Simulation summary

Formula & System & Theory & Remark & Normalized first moment of the O K-edge absorption spectrum over 528–548 eV (1 eV broadening, calibrated to the measured ZnO peak, 4-site average for O bound to 1 In, 1 Ga and 2 Zn) [eV] & Site-averaged O K-edge NEXAFS centroid for the 3 atoms with a first coordination shell of 1 In and 3 Zn (528–548 eV window, 1 eV broadening, calibrated to the experimental peak position of ZnO) [eV] \\
\hline
non-crystalline InGaZnO$_{4}$ formed by cooling at 3 kelvin per picosecond & random O atom, in the absence of defects & LAK with a full core hole on r²SCAN geometries & such values missed their lab check; a learned potential made the glass & 538.42 & 538.45 \\